According to r2SCAN+rVV10//rev-vdW-DF2, Al(CH3)2Cl(ads) → Al(CH3)2(ads) + Cl(ads) on Al3Ti(110) (Al termination, Al precoverage 17.1 nm⁻²) (supercell area of 1.4 nm²) (remark: the same calculation in rev-vdW-DF2 missed its lab check on clean surfaces' barriers) has an activation barrier from the adsorbed reactant of 0.34 eV and an energy of the transition state relative to the gas-phase reactant of -0.56 eV. At the r2SCAN on HSE06 geometries level, a complex of a vanadium dopant on a silicon site and a silicon-on-carbon antisite in 4H-silicon carbide (space group P63mc) (4H polytype, charge -1, spin 1, on the quasi-cubic site of C and the quasi-cubic site of Si, about C3v symmetry, nucleus: C with 3 Si at 1.83 to 1.84 Å and 1 V at 2.00 Å, 2.0 Å from the atom with the most spin, mean of 3 alike) shows a net spin on the atom (in its Voronoi cell) of 0.013 electrons. At the PBEsol (partly with r2SCAN force constants) + T-matrix level, Mo on B's site in zinc-blende BP (space group F-43m) (charge +1, 2 unpaired electrons) (remark: not checked against measurements; leaves out scattering by the defect's spin or reorientation; from a small supercell, whose images affect the defect strongly) shows a lowest resonant phonon-scattering frequency (sharp or broad, from the scattering phase shifts) of 2.8 THz. According to rev-vdW-DF2, the reaction SiI3N(C(CH3)(NCH(CH3)2))(CH(CH3)2)* → iPr-amd* + SiI3* on Ni/Si-terminated NiSi(010) (axes b < a < c) (iPr-amd: N,N'-diisopropylacetamidinate) (remark: not checked against measurements; the surface itself rearranges; a lower, chelated state may have been missed; an adsorbate has partly split) has a reaction energy (each species adsorbed separately) of -2.78 eV. At the PBEsol ΔSCF on r2SCAN+rVV10 geometries level, a surface Ta atom (bonded to 5 N, and to Cl of the adsorbate; 0.7 Å below the adsorbate-free surface's top heavy atom) beside reacted MoOCl4 (split into Cl4Mo (on N and Ta) and O (on Ta)) on clean, distorted cubic TaN(100) surface (at a coverage of 0.65/nm²) (remark: its lab check passed, but had no case like this; the thin slab distorts; the surface is metastable, as it has a lower form; the slab is probably too thin, so it may be 0.4 eV off; other products may be lower) shows a core-level Ta 4f7/2 binding-energy shift (relative to the substrate's own line) of -0.06 eV. According to DD-r2SCAN, a nitrogen dopant on an oxygen site in monoclinic zirconium dioxide (O site with Zr coordination number 3 and average bond distance 2.09 Å, supercell moment 1 μB for charge 0, 0 μB for charge -1, metastable atomic arrangement for charge -1) (remark: one charge is never the lowest (negative U); the host also self-traps holes; such values missed their lab check) has an emission width at 0 K (hole capture at charge -1) of 0.58 eV. According to DFT-r2SCAN, a substrate-free layer, 5.01 nm thick, parallel to the (100) plane of iridium (Ir) (space group Fm-3m) (number of atomic layers N = 26) has a density of states at the Fermi level of 0.926 states/(eV atom). At the rev-vdW-DF2 level, an ordered monolayer of the phosphonic acid C12H27O3P (R-PO(OH)2 → RPO3H* + ½ H2, R = dodecyl) on clean Ru(10-10) (4.36 molecules/nm², 1 per cell) (remark: this kind of calculation missed its lab check; such changes were mostly too negative) shows a change in work function on coating of -1.55 eV. At the r2SCAN+rVV10 level, an orthorhombic (Pca2_1) HfO2(001) ferroelectric capacitor with Ti-terminated TiC(111) electrodes at zero bias (thickness: 8 cation planes, electrodes: TiC (B1) strained to the film, model: abrupt single-domain, P reference: cubic fluorite) (remark: not checked against measurements; the film became distorted at an interface) shows an out-of-plane zero-field polarization of the structure in the film's middle (counted from cubic fluorite) of 51.3 μC/cm², an electric displacement field in the film's middle of 49.9 μC/cm², an out-of-plane strain in the film's middle (relative to the bulk at the same in-plane lattice) of 0.1 % and a mean out-of-plane polar cation-anion offset in the bulk of 0.29 Å. At the DFT-r2SCAN level, Y impurity at the bcc Mo Σ7 (321)[-111] symmetric tilt GB (solute on the Mo site 0.8 Å away from the interface plane, boundary area of 0.93 nm² per solute atom) (remark: this method missed its lab check) shows a segregation energy from a substitutional site in bulk Mo (negative if bound) of -0.75 eV. At the DFT-r2SCAN level, an O atom (bonded to 2 In and 2 Zn; 3.07 Å from the defect) at interstitial H (charge +1; as a hydroxyl; nearest metals Ga at 2.6 Å, Zn at 2.6 Å, In at 2.7 Å, In at 2.7 Å and In at 2.7 Å) in amorphous mixed oxide of indium, gallium and zinc in the atomic proportions 2:3:1 (remark: such values missed their lab check; a learned potential made the glass; the structure isn't a minimum in HSE06; includes a lasting rearrangement of the glass) shows a quadrupole coupling C_Q of ¹⁷O of 3.05 MHz and a field-gradient asymmetry η of 0.88. According to vdW-DF2, BCl3 adsorbed on the clean RuO2(110) surface (molecular adsorption, coverage 0.85 nm⁻²) (remark: at best metastable, as a reacted form is lower in r2SCAN+rVV10) has a shortest bond from adsorbate B to surface O of 1.48 Å. According to DD-r2SCAN, a complex of an interstitial hydrogen atom and an aluminum dopant on a zirconium site in ordered Hf0.5Zr0.5O2 (space group Pc) (overall spin moment 1 μB when the defect charge is -1, 0 μB when it is -2, metastable arrangement when it is -1) (remark: one charge is never the lowest (negative U)) has a transition level above valence band (-1/-2) of 2.88 eV and a transition level below conduction band (-1/-2) of 3.45 eV. At the HSE06 on r2SCAN+rVV10 geometries level, the non-polar Pbcn phase of HfO2 with 6.25% of the cations replaced by Sn (on a (001) polar-phase template at 0% epitaxial strain, in its own energetically favored orientation, one Hf30Sn2O64 quasirandom configuration) (remark: not checked against measurements) shows a theoretical band gap (counting any defect levels) of 5.9 eV. At the r2SCAN+rVV10//rev-vdW-DF2 level, the reaction cyclo[CCCHCHCHCH]* → cyclo[CCCCHCHCH]* + H* on Si-terminated tetragonal WSi2(112) precovered with 14.5 Si per nm² (1.24 nm² cell) (remark: the same calculation in rev-vdW-DF2 missed its lab check on clean surfaces' barriers; the barrier may be far too high, as the path may not begin at the reactant's lowest pose; the surface itself rearranges; the search may have missed a lower arrangement of the layer) shows an energy of the transition state less that on the clean surface, both relative to the gas of 0.02 eV. At the rev-vdW-DF2//r2SCAN+rVV10 level, SiMe3(NHSiMe3) adsorbed on bare bixbyite In2O3(111) (coverage 0.56 per nm², reacted: split into Si2C5H16N (on O) and CH3 (on O), 1 Si-C bond opened) (remark: not checked against measurements; electrons probably enter the slab's conduction band, so it's sensitive to the cell and method; other products may be lower) shows a reactive adsorption energy from the gas (negative if exothermic) of -2.42 eV. According to HSE06 on r2SCAN geometries, a Zn atom (bonded to 4 O at 1.92 to 2.07 Å) (the lower in coupling of 2 such) in amorphous gallium zinc oxide with an atomic Ga:Zn ratio of 1:5 (quenched, defect-free, sample ID 5) (remark: such values missed their lab check; a learned potential made the glass) has a quadrupole coupling C_Q of ⁶⁷Zn of 17.3 MHz. At the RPBE level, ruthenium monosilicide (RuSi) (space group Pm-3m) ([110] compression with full transverse and shear relaxation) (remark: past the first instability in r2SCAN) shows a true compressive stress (at 10% compressive strain) of 32.6 GPa, a true compressive stress (at 12% compressive strain) of 36.9 GPa, a true compressive stress (at 13.1% compressive strain) of 37.2 GPa, a true compressive stress (at 13.6% compressive strain) of 37.1 GPa, a true compressive stress (at 14% compressive strain) of 36.7 GPa and a true compressive stress (at 14.5% compressive strain) of 36.2 GPa. According to r2SCAN on r2SCAN+rVV10 geometries, a surface Ti atom (bonded to 6 O; 1.5 Å below the adsorbate-free surface's top heavy atom; Ti-O 1.83 to 2.18 Å) beside intact adsorbed ZrCl4 on OH-terminated anatase TiO2(001) (4.7 terminal OH nm⁻²) (at a coverage of 0.78/nm²) (remark: the real surface's full reconstruction is left out) has a Bader charge of Ti (ground state) of 2.32 e. According to rev-vdW-DF2, solid Y(C17H29)2(BH4) (C17H29 has SMILES CC(C)(C)c1cc(C(C)(C)C)[c-](C(C)(C)C)c1) (molecular crystal, space group C2/c, 2 formula units per primitive cell, hypothetical packing copied from the Tm analogue) has a density of 1.171 g/cm³ and a lattice constant along the unique axis of 16.007 Å. According to r2SCAN ΔSCF on r2SCAN+rVV10 geometries, a C atom (bonded to H and 2 C; one of 3 alike) of intact adsorbed benzaldehyde on bare, unpassivated (100) TiN (at a coverage of 0.86/nm²) (remark: not checked against measurements) has a core-level C 1s binding-energy shift (relative to C bonded to H and 2 C in gaseous benzaldehyde, a mean over 3 such atoms, after adding the adsorbate-free surface's work function) of -3.33 eV, an initial-state part of the C 1s shift (relative to C bonded to H and 2 C in gaseous benzaldehyde, a mean over 3 such atoms, after adding the adsorbate-free surface's work function) of -0.83 eV and a final-state (screening) part of the C 1s shift (relative to C bonded to H and 2 C in gaseous benzaldehyde, a mean over 3 such atoms, after adding the adsorbate-free surface's work function) of -2.50 eV. According to r2SCAN on HSE06 geometries, a complex of an oxygen vacancy defect and a lutetium dopant on a hafnium site in m-hafnia (charge 0, spin 1/2, on the O site with 3 Hf at a mean 2.08 Å, about C1 symmetry, nucleus: Lu with 6 O at 2.13 to 2.27 Å, part of the defect, 4.05 Å from the atom with the most spin) has a net spin on the atom (in its Voronoi cell) of 0.154 electrons. At the DFT (LDA) level, a bilayer of MoSSe (S-Mo-Se from the bottom) on MoSSe (Se-Mo-S from the bottom) sliding from AbA BcB to AbA CaC stacking (+4% in-plane biaxial strain, sites labeled bottom to top, uppercase for anions and lowercase for cations) (remark: not checked against measurements; rough, as the gap is nearly or fully closed) shows an energy of a shear domain wall (Frenkel-Kontorova model) of 0.990 eV/nm, an energy of a tensile domain wall (Frenkel-Kontorova model) of 1.602 eV/nm and a width of a tensile domain wall (Frenkel-Kontorova model) of 4.80 nm. According to DD-r2SCAN, an interstitial nitrogen atom in alpha-aluminum oxide (total magnetic moment 2 μB for q = +1 and 1 μB for q = 0) (remark: the same atoms are lower as another defect) has a mass-weighted displacement ΔQ between the charge states (+1/0) of 4.96 amu^½ Å and a largest displacement of an atom between the charge states (+1/0) of 0.79 Å.